Calculated properties

Formula; Case; Method; Remark; Result
Au_4 supported on non-terminated Si(100) with a p(2×2) buckled-dimer structure; best structure from the search, no reaction with the substrate; r²SCAN+rVV10; "this method missed its lab check; may include a change of the surface itself; rests on an intact structure that is metastable against reacting with the surface"; "average adatom–adatom binding energy per atom of the cluster, isolated-adatom reference (positive = attractive) -0.02 eV; detachment energy of one atom to an isolated adatom -0.13 eV"
5-atom tantalum nucleus on the clean TiN(100) surface; best structure from the search, no reaction with the substrate; r²SCAN+rVV10; this method missed its lab check; "average adatom–adatom binding energy per atom of the cluster, isolated-adatom reference (positive = attractive) 2.17 eV; energy per metal atom referenced to the bulk phase of the metal 1.95 eV; average binding energy per atom of the supported cluster, free-atom reference (positive = bound) 6.35 eV; energy required to break up into separate 3- and 2-atom clusters on the surface 3.61 eV"
5-atom Cu cluster on α-SiO2(101) (cristobalite) with a surface Cl density of 4.9 nm⁻²; best structure from the search, no reaction with the substrate; rev-vdW-DF2; the same calculation in r2SCAN+rVV10 missed its lab check; "average adatom–adatom binding energy per atom of the cluster, isolated-adatom reference (positive = attractive) 1.65 eV; energy per metal atom referenced to the bulk phase of the metal 1.76 eV; average binding energy per atom of the supported cluster, free-atom reference (positive = bound) 1.84 eV; energy required to break up into separate 3- and 2-atom clusters on the surface 1.83 eV"
6-atom W cluster on bare WC(0001), ending in W; best structure from the search, no reaction with the substrate; RPBE; "the same calculation in r2SCAN+rVV10 missed its lab check; a larger cell may hold a lower, longer shape"; "average adatom–adatom binding energy per atom of the cluster, isolated-adatom reference (positive = attractive) 0.68 eV; detachment energy of one atom to an isolated adatom 1.09 eV; energy per metal atom referenced to the bulk phase of the metal 1.32 eV; average binding energy per atom of the supported cluster, free-atom reference (positive = bound) 6.34 eV; energy required to break up into separate 4- and 2-atom clusters on the surface 1.11 eV; energy required to break up into separate 3- and 3-atom clusters on the surface 2.01 eV"